Simulation summary

- CaClI in C2/m: HSE06+D3 lowest optical-branch frequency at the BZ center (negative for an imaginary mode) 43.87 cm^-1
- ordered RhSn1.5Ge0.5 in Fmm2, in the unit cell of Rh2InSn3: PET-OMat-S (machine-learned potential) (remark: without LO-TO splitting) highest Γ-point phonon frequency 212 cm^-1
- HgPb3STe3 in R3m: rev-vdW-DF2 (remark: without LO-TO splitting) highest Γ-point phonon frequency 180 cm^-1
- Pt2IrZn in Cmmm: HSE12s lowest optical-branch frequency at the BZ center (negative for an imaginary mode) 66.75 cm^-1